| Formula | System | Method | Remark | Result |
|---|---|---|---|---|
| SiH2F2 adsorbate on a Ni/Si-terminated NiSi(010) slab (bulk axes b < a < c) | - | rev-vdW-DF2 | this method missed its lab check | adsorption energy E_ads (negative = bound) -0.82 eV; formation energy referenced to gas-phase HF, SiH4 and H2 -3.29 eV |
| SiCl4 adsorbed on a bare TiN(100) slab | coverage 0.86 per nm², intact | rev-vdW-DF2 | the same calculation in r2SCAN+rVV10 missed its lab check; at best metastable, as a reacted form is lower in r2SCAN+rVV10 | adsorption energy (negative if bound) -1.94 eV |
| CHF3 adsorbed on bare NiAl(110) | coverage 1.08 per nm², intact | r2SCAN+rVV10 | this method missed its lab check | adsorption energy (negative if bound) -0.21 eV |
| ZnMe2 adsorbed on bare W(110) | coverage 0.88 per nm², intact | vdW-DF2 | the same calculation in r2SCAN+rVV10 missed its lab check; at best metastable, as a reacted form is lower in r2SCAN+rVV10 | adsorption energy (negative if bound) -0.62 eV |